Calculated properties

When a nearest-neighbor Li_Ga–Si_Ga pair in wurtzite GaN (P6₃mc) (charge 0, Cs symmetry, local vibrational mode: the 4th highest of 11, mainly a stretch of N-Si) is calculated with r2SCAN (remark: may lie within the host's longitudinal optical band), the share of the mode's kinetic energy (on an N 1.79 Å from the defect's Si, the highest in share of 3 such) is 0.37, the share of the mode's kinetic energy (on the defect's Si) is 0.18, the share of the mode's kinetic energy (on an N 1.97 Å from the defect's Li, the higher in share of 2 such) is 0.06, the share of the mode's kinetic energy (on an N 1.97 Å from the defect's Li, the lower in share of 2 such) is 0.04, the share of the mode's kinetic energy (on an N 1.79 Å from the defect's Si, the 2nd highest in share of 3 such) is 0.04 and the share of the mode's kinetic energy (on an N 1.79 Å from the defect's Si, the 3rd highest in share of 3 such) is 0.02.
We ran r2SCAN on a nearest-neighbor N_P–V_P pair in zinc blende InP (charge +1, C1 symmetry, local vibrational mode: the 3rd highest of 3) (remark: the structure may be metastable in r2SCAN) and found that its share of the mode's kinetic energy (on the defect's N) is 0.93 and its angle of the motion from a ⟨111⟩ direction (for the defect's N) is 2 degrees.
When a nearest-neighbor P_Si–Sc_Si pair in 4H-SiC (P6₃mc) (4H polytype, charge +1, C1 symmetry, local vibrational mode: the only one, mostly of atoms other than the defect's P, in a phonon gap) is calculated with r2SCAN, the share of the mode's kinetic energy (on a C 1.75 Å from the defect's P) is 0.60, the share of the mode's kinetic energy (on a nearby C, the higher in share of 2 such) is 0.07, the share of the mode's kinetic energy (on a nearby Sc) is 0.05, the share of the mode's kinetic energy (on a C 1.81 Å from the defect's P) is 0.03, the share of the mode's kinetic energy (on a C 1.83 Å from the defect's P) is 0.02 and the share of the mode's kinetic energy (on a nearby C, the lower in share of 2 such) is 0.02.